Simulation summary

Compound & Space group & Case & Theory & Result \\
\hline
Li$_{2}$SiS$_{3}$ & Cmc2$_{1}$ & - & HSE06 & calculated min. direct gap 4.35 eV \\
Ni$_{2}$Ga & P6$_{3}$/mmc & (10$\bar{1}$3) surface, without spin polarization & r2SCAN & workfunction 4.67 eV \\
ZrTa$_{2}$Pd$_{9}$ & I4/mmm & - & r2SCAN & calculated band-gap energy 0.00 eV \\
PbSe$_{2}$ (lead diselenide) & P$\bar{3}$m1 & - & r²SCAN+rVV10 & E$_{f}$ -0.16 eV/atom \\
CsCl-type ScAg & - & - & r2SCAN & net magnetic moment μ 0.00 μB per atom \\
Ag5GeO4 & P21/c & - & HSE06 & E$_{f}$ -0.55 eV/atom \\
Hf5Sn2 & R-3m & - & r2SCAN & density 12.34 g/cm³; signed distance to the hull of all other phases (positive above) 126 meV atom⁻¹; cohesive energy per atom 5.68 eV/atom; N(E$_{F}$) 0.93 per eV per atom \\
TiOsP & P$\bar{6}$2m & - & r2SCAN & density 10.77 g/cm³; signed distance to the hull of all other phases (positive above) 19 meV atom⁻¹; cohesive energy per atom 6.28 eV/atom; N(E$_{F}$) 0.80 per eV per atom \\